DFT results

ωB97M-V//ωB97X-D3(BJ) run on gaseous Mo(allyl), name: (allyl)molybdenum (remark: not checked against measurements; a ground state's spin is unsure) finished: adiabatic electron affinity = 0.56 eV, vertical detachment energy of the anion = 0.54 eV
unimolecular rate theory on PBE0-D3(BJ) run on gaseous CH3C(CH3)NC(CH3)O, 10 Pa mixed with 100 Pa of N2 (remark: the same calculation in ωB97M-V missed its lab check on main-group rates; faster routes may be missing) finished: log10(k_max / s⁻¹) for total one-step unimolecular decomposition at 100 °C, with k_max an upper bound = -21.4, log10(k_max / s⁻¹) for total one-step unimolecular decomposition at 200 °C, with k_max an upper bound = -12.8, log10(k_max / s⁻¹) for total one-step unimolecular decomposition at 300 °C, with k_max an upper bound = -7.2, log10(k_max / s⁻¹) for total one-step unimolecular decomposition at 400 °C, with k_max an upper bound = -3.2, T(k_tot,upper = 0.01 s⁻¹) for one-step unimolecular decomposition = 440 °C
HSE06 ΔSCF on r2SCAN+rVV10 geometries run on bare (10-10) face of AlN, surface Al atom (bonded to 3 N, and to C of the adsorbate; 0.1 Å above the adsorbate-free surface's top heavy atom; one of 2 alike) beside reacted InMe3 (split into CH3In (on N) and 2 × CH3 (on Al)), 1.08 nm⁻² coverage (remark: its lab check passed, but had no case like this; its calibration, in a metal, may not carry over; other products may be lower) finished: Al 2p3/2 BE (vs. E_vac of the adsorbate-free surface, one-point calibration to experiment) = 77.44 eV
r2SCAN+rVV10 run on amorphous Si3N4 with 4.3 NH2 and 4.3 NH per nm², carrying the product of N-H* + Ru(EtCp)(dmpd) → N-Ru(EtCp)* + Hdmpd, H2 adsorbed, 1.16 nm² cell (remark: includes a rearrangement of the surface; one patch of a glass that a learned potential made; the precursor's own reaction is doubtful; the reference surface relaxed to a lower form; the slab has a lower form) finished: shortest distance from the molecule's H to the surface's Ru = 1.71 Å, Δd/d0 of the molecule's most elongated H-H bond upon adsorption = 18 %, Bader charge of the adsorbate = -0.05 e